Computed values

When a two-dimensional (2D) nanosheet of InSe (ε_biax = -0.75% in plane) is calculated with PET-OMat-S (machine-learned potential), the energy relative to the unstrained cell is 0.805 meV/atom and the mean in-plane stress, positive in tension is -0.479 N/m.

When chalcopyrite LiInTe₂ (+3% equibiaxial strain in (001)) is calculated with DFT (PBE), the energy relative to the unstrained cell is 4.305 meV/atom and the mean in-plane stress, positive in tension is 0.717 GPa.

When ordered Mg₀.₂₅Zn₀.₇₅O (space group Cc) (-3% (001) biaxial strain, out-of-plane dimension fixed) is calculated with rigid-ion Morse (force field), the energy relative to the unstrained cell is 20.95 meV/atom and the mean in-plane stress, positive in tension is -10.14 GPa.

When HfSnO₄ (space group Cmmm) (+1% equibiaxial strain in (001)) is calculated with DFT (PBEsol), the energy relative to the unstrained cell is 2.490 meV/atom and the mean in-plane stress, positive in tension is 3.153 GPa.

When tetragonal SrSnO3 (space group I4/mcm) (+0.75% uniaxial strain along [001]) is calculated with rigid-ion Morse (force field), the energy relative to the unstrained cell is 0.543 meV/atom and the uniaxial stress, positive in tension is 1.712 GPa.

We ran GFN1-xTB (tight binding) on CoNi₃Si₈ (space group R3̄m) (+0.5% equibiaxial strain in (0001)) and found that its energy relative to the unstrained cell is 0.327 meV/atom and its mean in-plane stress, positive in tension is 0.748 GPa.

We ran DFT (PBEsol) on CdZnHg2Te4 (space group P-42m) (+1% uniaxial strain along [001]) and found that its energy relative to the unstrained cell is 0.246 meV/atom and its uniaxial stress, positive in tension is 0.279 GPa.

When HfZrTi2Se8 (space group P3m1) (+2% biaxial strain in the (0001) plane, other dimensions held) is calculated with r²SCAN+D3(BJ), the energy relative to the unstrained cell is 7.851 meV/atom and the mean in-plane stress, positive in tension is 2.700 GPa.

When kesterite-type Cu₂ZnSnS₄ (+2% equibiaxial strain in (001)) is calculated with DFT (PBEsol), the energy relative to the unstrained cell is 3.800 meV/atom and the mean in-plane stress, positive in tension is 1.619 GPa.

When MnFe₂Pd₂Ni₇ (space group Pmm2) (uniaxially strained by -1.6% along [010]) is calculated with SevenNet-l3i5 (machine-learned potential), the energy relative to the unstrained cell is 1.187 meV/atom and the uniaxial stress, positive in tension is -1.942 GPa.

When In2AlGaO6 (space group Cm) (-4.5% biaxial strain in the (100) plane) is calculated with SevenNet-0 (machine-learned potential), the energy relative to the unstrained cell is 38.50 meV/atom and the mean in-plane stress, positive in tension is -11.18 GPa.

We ran MACE-MPA-0 (machine-learned potential) on YLuTa₂O₈ (space group C2) (+1.2% equibiaxial strain in (001)) and found that its energy relative to the unstrained cell is 2.451 meV/atom and its mean in-plane stress, positive in tension is 2.552 GPa.

We ran PBE+D3(BJ) on Bi2Te3 (space group R-3m) (-0.75% biaxial strain in the (0001) plane) and found that its energy relative to the unstrained cell is 0.891 meV/atom and its mean in-plane stress, positive in tension is -0.504 GPa.

We ran MEAM (force field) on FePd (space group P6₃/mmc) (+2% equibiaxial strain in (0001)) and found that its energy relative to the unstrained cell is 9.246 meV/atom and its mean in-plane stress, positive in tension is 5.123 GPa.

We ran DFT (PBE) on a two-dimensional (2D) nanosheet of TiMo₃S₆Se₂ (ε_biax = +1% in plane) and found that its energy relative to the unstrained cell is 2.141 meV/atom and its mean in-plane stress, positive in tension is 1.255 N/m.

When beta-Ge₃N₄ (-2.4% equibiaxial strain in (0001)) is calculated with DFT (PBEsol), the energy relative to the unstrained cell is 18.43 meV/atom and the mean in-plane stress, positive in tension is -10.08 GPa.

We ran PET-OMAD-S+D3(BJ) (machine-learned potential) on ordered GaSe₀.₂₅S₀.₇₅ (space group P3m1) (+1.2% equibiaxial strain in (0001)) and found that its energy relative to the unstrained cell is 2.583 meV/atom and its mean in-plane stress, positive in tension is 1.595 GPa.

We ran MACE-MPA-0 (machine-learned potential) on Ba2RuSnO6 (space group P4/mmm) (+1% biaxial strain in the (001) plane, other dimensions held) and found that its energy relative to the unstrained cell is 2.804 meV/atom and its mean in-plane stress, positive in tension is 3.084 GPa.

We ran MACE-MPA-0 (machine-learned potential) on In2AlAs3 (space group I-4m2) (-3% uniaxial strain along [110]) and found that its energy relative to the unstrained cell is 2.721 meV/atom and its uniaxial stress, positive in tension is -0.987 GPa.

When BaGa₂As₂ (space group P2₁/c) (-4.5% equibiaxial strain in (010)) is calculated with DFT (PBEsol) (remark: doubtful), the energy relative to the unstrained cell is 32.41 meV/atom.

We ran r2SCAN meta-GGA on LuInTa2O8 (space group P2) (+1.5% biaxial strain in the (001) plane) and found that its energy relative to the unstrained cell is 4.907 meV/atom and its mean in-plane stress, positive in tension is 4.167 GPa.

We ran EAM (force field) on Co₂Ni (space group Cm) (uniaxially strained by +3% along [001]) and found that its energy relative to the unstrained cell is 3.478 meV/atom and its uniaxial stress, positive in tension is 2.360 GPa.

When ordered In₀.₈Ga₀.₂P₀.₆Sb₀.₄ (space group R3m) (-4.5% equibiaxial strain in (112̄0)) is calculated with SevenNet-0 (machine-learned potential), the energy relative to the unstrained cell is 24.07 meV/atom and the mean in-plane stress, positive in tension is -2.756 GPa.

When pyrochlore Lu₂Ti₂O₇ (space group Fd3̄m) (-3% (001) biaxial strain, out-of-plane dimension fixed) is calculated with DFT (PBE), the energy relative to the unstrained cell is 31.75 meV/atom and the mean in-plane stress, positive in tension is -15.63 GPa.